Calculated properties

PBEsol run on tetragonal Sr2TiPtO6 (space group P4/mbm) finished: energy relative to the I4/m ordering = 14.43 meV per atom
r2SCAN+D3(BJ) run on C28H16N2 (space group C2/c) (remark: doubtful: the cell isn't fully relaxed) finished: wavenumber of the lowest-lying optical phonon at the Brillouin zone centre (negative if imaginary) = 23.04 cm^-1
PET-MAD-S 1.6 (machine-learned potential) run on BaSrCd2Zn2N4 (space group Amm2) (remark: without LO-TO splitting) finished: maximum zone-center phonon frequency (no LO-TO splitting) = 706 cm^-1
r²SCAN run on orthorhombic Mn4Pt2CuAg (space group C222), (001) plane strained biaxially by +3%, remaining dimensions unchanged (remark: doubtful: the result may have an error that comes from the set-up or the analysis) finished: net magnetic moment μ = 0.0 μ_B/atom
PET-OMat-S (machine-learned potential) run on monoclinic TiTaNb2W4 (space group C2/m) finished: wavenumber of the lowest-lying optical phonon at the Brillouin zone centre (negative if imaginary) = 120.7 cm^-1
HSE06+BSE run on cubic CsYbF3 (space group Pm-3m) finished: binding energy of the lowest zero-momentum exciton = 1.077 eV, E_opt (first bright exciton) = 8.396 eV, strong optical absorption onset E_onset at 10 μm⁻¹ = 8.159 eV, R(589 nm) = 5.772 %, refractive index at 589 nm = 1.633, refractive index at 193 nm = 1.856
r²SCAN run on trigonal ordered Ta2V3Ge0.5Si0.5 (space group P-3m1), -1% (0001) biaxial strain finished: density of states within about 0.4 eV of the Fermi energy = 0.983 states/eV per atom, strain energy per atom = 2.708 meV per atom, average in-plane stress (σxx + σyy)/2 (tensile > 0) = -3.280 GPa
r²SCAN run on GeSnC (space group F222) finished: calculated density = 6.093 g/cc, mean nearest-neighbour distance = 2.156 Å
rev-vdW-DF2 run on hexagonal Zr6AlGaP (space group P-6) finished: calculated bandgap = 0.0 eV
PBEsol run on monoclinic Sr4NbSb3O14 (space group Cm), +1% (001) biaxial strain finished: length of lattice vector a = 27.73 Å, b lattice parameter = 3.995 Å, lattice parameter c = 5.646 Å, calculated density = 5.484 g/cc, mean nearest-neighbour distance = 2.052 Å, min. O–1NN distance = 1.894 Å
PBEsol run on Pb2Zn2SeTe3 (space group Pmm2) finished: mean atomic volume = 27 Å³/atom
MACE-MPA-0+D3(BJ) (machine-learned potential) run on monoclinic ordered Al0.5In0.5Cl3 (space group C2/c) finished: K0 = 18 GPa
WC run on rhombohedral AuAg6 (space group R-3m), 7.5 GPa finished: calculated bandgap = 0.0 eV
r²SCAN run on orthorhombic Fe2PdAl2B2 (space group Cmmm), (001) plane strained biaxially by -2.4%, remaining dimensions unchanged finished: calculated bandgap = 0.0 eV
r²SCAN run on tetragonal platinum tetrafluoride (space group I4_1md) (remark: doubtful: the cell's symmetry or starting geometry may have kept it from a lower structure) finished: CBM effective mass = 4.89 mₑ
HSE06 run on Ba2TiO3H (space group Immm) finished: K0 = 94 GPa